According to PET-MAD, the YPd<sub>2</sub>Ge<sub>2</sub> (103) surface (space group I4/mmm, tetragonal) has an adsorption energy of intact H<sub>2</sub> from a machine-learned potential, with geometries optimized by the same potential of -0.17 eV.